Task: estimate the r²SCAN+rVV10 result for amorphous Si67Ca33 oxynitride with 18% N (remark: a learned potential made the glass).
Answer: dielectric constant (electronic part) 2.79 and ε(0) 7.85

Q: What does r²SCAN+rVV10 give for non-crystalline Si0.78B0.13Ca0.09O1.581N0.176 (remark: a learned potential made the glass)?
A: The dielectric constant (electronic part) is 2.42 and the ε(0) is 5.02.

Q: What does r²SCAN+rVV10 give for non-crystalline Ge32As33Se35 (remark: a learned potential made the glass)?
A: The dielectric constant (electronic part) is 11.9 and the ε(0) is 18.4.

Task: estimate the r²SCAN+rVV10 result for non-crystalline (HfO2)0.51(TiO2)0.27(SiO2)0.22 (remark: a learned potential made the glass).
Answer: dielectric constant (electronic part) 4.05 and ε(0) 16.8

Task: estimate the r²SCAN+rVV10 result for non-crystalline In16Ge25Sb11Se48 (remark: a learned potential made the glass).
Answer: dielectric constant (electronic part) 12.7 and ε(0) 23.5

Q: What does r²SCAN+rVV10 give for non-crystalline 66.3SiO2·20.5Al2O3·13.3MgO (remark: a learned potential made the glass)?
A: The dielectric constant (electronic part) is 2.40 and the ε(0) is 5.84.

Q: What does r²SCAN+rVV10 give for amorphous Zn48Sn35Ga17 oxide (remark: a learned potential made the glass)?
A: The dielectric constant (electronic part) is 4.09 and the ε(0) is 14.9.

Task: estimate the r²SCAN+rVV10 result for non-crystalline 46.2Ta2O5·24.8Y2O3·29.1ZrO2 (remark: a learned potential made the glass).
Answer: dielectric constant (electronic part) 4.35 and ε(0) 20.5

Task: estimate the r²SCAN+rVV10 result for non-crystalline B59N41 (density 3.486 g/cm³) (remark: a learned potential made the glass; the glass is under strong stress).
Answer: dielectric constant (electronic part) 7.13 and ε(0) 11.4

Task: estimate the r²SCAN+rVV10 result for non-crystalline 55Ta2O5·7.8GeO2·37.2TeO2 (remark: a learned potential made the glass).
Answer: dielectric constant (electronic part) 4.29 and ε(0) 20.8

Task: estimate the r²SCAN+rVV10 result for amorphous Si51B49 oxynitride with 26% N (remark: a learned potential made the glass).
Answer: dielectric constant (electronic part) 2.44 and ε(0) 4.12

Task: estimate the r²SCAN+rVV10 result for non-crystalline 67.1SiO2·22Y2O3·11MgO (remark: a learned potential made the glass).
Answer: dielectric constant (electronic part) 2.90 and ε(0) 9.23

Q: What does r²SCAN+rVV10 give for non-crystalline Si0.72Ba0.19Mg0.09O0.545N0.784 (remark: a learned potential made the glass)?
A: The dielectric constant (electronic part) is 3.38 and the ε(0) is 9.47.

Q: What does r²SCAN+rVV10 give for amorphous Hf56La44 oxide (remark: a learned potential made the glass)?
A: The dielectric constant (electronic part) is 4.28 and the ε(0) is 23.7.

Q: What does r²SCAN+rVV10 give for amorphous Ge38Se62 (remark: a learned potential made the glass)?
A: The dielectric constant (electronic part) is 7.42 and the ε(0) is 12.6.

Task: estimate the r²SCAN+rVV10 result for amorphous B44Si34Na22 oxide (remark: a learned potential made the glass).
Answer: dielectric constant (electronic part) 2.12 and ε(0) 4.80